DFT results

When hydrogen in an interstitial position (H(i)) in ordered In0.75Al0.25N (Cm) is calculated with DFT (r2SCAN), the relaxation volume Ω_rel of an interstitial hydrogen atom is 12.9 Å^3 and the net cell magnetic moment change ΔM for one added H atom is 0.00 Bohr magnetons.

When hydrogen in an interstitial position (H(i)) in tetragonal rutile tin(IV) oxide is calculated with DFT (r2SCAN), the relaxation volume Ω_rel of an interstitial hydrogen atom is 10.0 Å^3 and the net cell magnetic moment change ΔM for one added H atom is 0.00 Bohr magnetons.